{"compound": "tetragonal Au₂PtMg₃", "space_group": "P4/mmm, no. 123", "method": "MACE-MPA-0 (machine-learned potential)", "C44 [GPa]": 53.99, "Voigt-Reuss-Hill Poisson ratio ν_VRH": 0.367}
{"compound": "rhombohedral ZrMn₂CdO₆", "space_group": "R3, no. 146", "method": "MACE-MPA-0 (machine-learned potential)", "C44 [GPa]": 37.08, "Voigt-Reuss-Hill Poisson ratio ν_VRH": 0.346, "aggregate compressional wave velocity V_P [km s⁻¹]": 6.088, "isotropic aggregate V_S [km s⁻¹]": 2.951, "elastic Debye temperature θ_D [K]": 430.3}
{"compound": "tetragonal Ga₄NAs₂Sb", "space_group": "I-4, no. 82", "method": "PET-MAD-S 1.6 (machine-learned potential)", "C44 [GPa]": 57.23, "Voigt-Reuss-Hill Poisson ratio ν_VRH": 0.253, "calculated Vickers hardness (empirical relation) [GPa]": 6.656, "aggregate compressional wave velocity V_P [km s⁻¹]": 4.846, "isotropic aggregate V_S [km s⁻¹]": 2.786, "elastic Debye temperature θ_D [K]": 335.9}
{"compound": "hexagonal Ga₂Pt₃Sr", "space_group": "P6/mmm, no. 191", "method": "PET-OMAD-S (machine-learned potential)", "C44 [GPa]": 57.68, "Voigt-Reuss-Hill Poisson ratio ν_VRH": 0.294, "aggregate compressional wave velocity V_P [km s⁻¹]": 4.193, "isotropic aggregate V_S [km s⁻¹]": 2.265, "elastic Debye temperature θ_D [K]": 287.0}
{"compound": "CrSn4", "space_group": "Im-3m", "method": "PBEsol", "C44 [GPa]": 33.42, "largest single-site spin moment (m_max) [μ_B]": 2.510, "Voigt-Reuss-Hill Poisson ratio ν_VRH": 0.257, "aggregate compressional wave velocity V_P [km s⁻¹]": 3.861, "isotropic aggregate V_S [km s⁻¹]": 2.208, "elastic Debye temperature θ_D [K]": 251.9}
{"compound": "hexagonal RuNbSi", "space_group": "P-6m2, no. 187", "method": "PET-OMAD-S (machine-learned potential)", "C44 [GPa]": 63.77, "Voigt-Reuss-Hill Poisson ratio ν_VRH": 0.337, "aggregate compressional wave velocity V_P [km s⁻¹]": 6.334, "isotropic aggregate V_S [km s⁻¹]": 3.141, "elastic Debye temperature θ_D [K]": 430.2}
{"compound": "Sc2RhNi", "space_group": "P4/mmm", "method": "MACE-MPA-0 (machine-learned potential)", "C44 [GPa]": 43.66, "Voigt-Reuss-Hill Poisson ratio ν_VRH": 0.326, "aggregate compressional wave velocity V_P [km s⁻¹]": 5.435, "isotropic aggregate V_S [km s⁻¹]": 2.764, "elastic Debye temperature θ_D [K]": 363.1}
{"compound": "MgAl2B2O7", "space_group": "R32", "method": "PET-MAD-S 1.6 (machine-learned potential)", "C44 [GPa]": 14.84, "Voigt-Reuss-Hill Poisson ratio ν_VRH": 0.328}
{"compound": "PbSn2S3", "space_group": "P-3m1", "method": "r2SCAN", "C44 [GPa]": 48.67, "Voigt-Reuss-Hill Poisson ratio ν_VRH": 0.259, "aggregate compressional wave velocity V_P [km s⁻¹]": 4.138, "isotropic aggregate V_S [km s⁻¹]": 2.360, "elastic Debye temperature θ_D [K]": 266.2}
{"compound": "rhombohedral LiK₂Sb", "space_group": "R3m, no. 160", "method": "PET-OMat-S (machine-learned potential)", "C44 [GPa]": 7.69, "Voigt-Reuss-Hill Poisson ratio ν_VRH": 0.187, "aggregate compressional wave velocity V_P [km s⁻¹]": 2.921, "isotropic aggregate V_S [km s⁻¹]": 1.813, "elastic Debye temperature θ_D [K]": 181.1}
{"compound": "tetragonal RhEuSi", "space_group": "P4/nmm, no. 129", "method": "SevenNet-0 (machine-learned potential)", "C44 [GPa]": 25.98, "Voigt-Reuss-Hill Poisson ratio ν_VRH": 0.325, "aggregate compressional wave velocity V_P [km s⁻¹]": 3.812, "isotropic aggregate V_S [km s⁻¹]": 1.941, "elastic Debye temperature θ_D [K]": 234.7}
{"compound": "tetragonal Zn₂Ag₄La", "space_group": "I4/mmm, no. 139", "method": "PET-OMat-S (machine-learned potential)", "C44 [GPa]": 16.66, "Voigt-Reuss-Hill Poisson ratio ν_VRH": 0.376, "aggregate compressional wave velocity V_P [km s⁻¹]": 3.563, "isotropic aggregate V_S [km s⁻¹]": 1.586, "elastic Debye temperature θ_D [K]": 197.7}
{"compound": "Ba2AuAlO4", "space_group": "P4/mmm", "method": "MACE-MPA-0 (machine-learned potential)", "C44 [GPa]": 31.94, "Voigt-Reuss-Hill Poisson ratio ν_VRH": 0.306, "aggregate compressional wave velocity V_P [km s⁻¹]": 4.533, "isotropic aggregate V_S [km s⁻¹]": 2.399, "elastic Debye temperature θ_D [K]": 315.1}
{"compound": "tetragonal NiRh₂W", "space_group": "I4/mmm, no. 139", "method": "PET-OMat-S (machine-learned potential)", "C44 [GPa]": 156.2, "Voigt-Reuss-Hill Poisson ratio ν_VRH": 0.300, "aggregate compressional wave velocity V_P [km s⁻¹]": 5.659, "isotropic aggregate V_S [km s⁻¹]": 3.025, "elastic Debye temperature θ_D [K]": 420.7}
{"compound": "Ti3Ru4Cu", "space_group": "R-3m", "method": "PET-MAD-S 1.6 (machine-learned potential)", "C44 [GPa]": 90.91, "Voigt-Reuss-Hill Poisson ratio ν_VRH": 0.313, "aggregate compressional wave velocity V_P [km s⁻¹]": 5.582, "isotropic aggregate V_S [km s⁻¹]": 2.912, "elastic Debye temperature θ_D [K]": 402.4}
{"compound": "tetragonal Ga₅IrTi", "space_group": "P4/mmm, no. 123", "method": "PET-OMat-S (machine-learned potential)", "C44 [GPa]": 41.36, "Voigt-Reuss-Hill Poisson ratio ν_VRH": 0.338, "aggregate compressional wave velocity V_P [km s⁻¹]": 4.291, "isotropic aggregate V_S [km s⁻¹]": 2.125, "elastic Debye temperature θ_D [K]": 277.7}
{"compound": "rhombohedral BiLaSrS", "space_group": "R3m, no. 160", "method": "SevenNet-0 (machine-learned potential)", "C44 [GPa]": 24.48, "Voigt-Reuss-Hill Poisson ratio ν_VRH": 0.348, "aggregate compressional wave velocity V_P [km s⁻¹]": 3.337, "isotropic aggregate V_S [km s⁻¹]": 1.613, "elastic Debye temperature θ_D [K]": 168.8}
{"compound": "rhombohedral Ga₃B₂As₄Sb", "space_group": "R3m, no. 160", "method": "PET-MAD-S 1.6 (machine-learned potential)", "C44 [GPa]": 44.45, "Voigt-Reuss-Hill Poisson ratio ν_VRH": 0.241, "calculated Vickers hardness (empirical relation) [GPa]": 7.399, "aggregate compressional wave velocity V_P [km s⁻¹]": 5.148, "isotropic aggregate V_S [km s⁻¹]": 3.009, "elastic Debye temperature θ_D [K]": 365.9}
{"compound": "tetragonal Al₂WTi₃", "space_group": "P4/mmm, no. 123", "method": "PET-MAD-S 1.6 (machine-learned potential)", "C44 [GPa]": 84.09, "Voigt-Reuss-Hill Poisson ratio ν_VRH": 0.299, "aggregate compressional wave velocity V_P [km s⁻¹]": 5.526, "isotropic aggregate V_S [km s⁻¹]": 2.961, "elastic Debye temperature θ_D [K]": 390.0}
{"compound": "trigonal W₃Ta₂Hf", "space_group": "P-3m1, no. 164", "method": "PET-OMat-S (machine-learned potential)", "C44 [GPa]": 54.37, "Voigt-Reuss-Hill Poisson ratio ν_VRH": 0.386, "aggregate compressional wave velocity V_P [km s⁻¹]": 4.023, "isotropic aggregate V_S [km s⁻¹]": 1.737, "elastic Debye temperature θ_D [K]": 225.1}
{"compound": "tetragonal In₈NP₇", "space_group": "P-4m2, no. 115", "method": "PET-OMat-S (machine-learned potential)", "C44 [GPa]": 43.73, "Voigt-Reuss-Hill Poisson ratio ν_VRH": 0.278, "calculated Vickers hardness (empirical relation) [GPa]": 4.912, "aggregate compressional wave velocity V_P [km s⁻¹]": 4.698, "isotropic aggregate V_S [km s⁻¹]": 2.606, "elastic Debye temperature θ_D [K]": 295.9}
{"compound": "rhombohedral GaCdAsS", "space_group": "R3m, no. 160", "method": "PET-OMAD-S+D3(BJ) (machine-learned potential)", "C44 [GPa]": 22.07, "Voigt-Reuss-Hill Poisson ratio ν_VRH": 0.329, "aggregate compressional wave velocity V_P [km s⁻¹]": 4.404, "isotropic aggregate V_S [km s⁻¹]": 2.221, "elastic Debye temperature θ_D [K]": 261.1}
{"compound": "rhombohedral Hf₃Te₂Se", "space_group": "R32, no. 155", "method": "HSE06", "C44 [GPa]": 115.5, "Voigt-Reuss-Hill Poisson ratio ν_VRH": 0.257, "aggregate compressional wave velocity V_P [km s⁻¹]": 4.351, "isotropic aggregate V_S [km s⁻¹]": 2.489, "elastic Debye temperature θ_D [K]": 294.1}
{"compound": "Sc3RhZn2", "space_group": "P4/mmm", "method": "PET-OMat-S (machine-learned potential)", "C44 [GPa]": 54.18, "Voigt-Reuss-Hill Poisson ratio ν_VRH": 0.301, "aggregate compressional wave velocity V_P [km s⁻¹]": 5.030, "isotropic aggregate V_S [km s⁻¹]": 2.683, "elastic Debye temperature θ_D [K]": 339.7}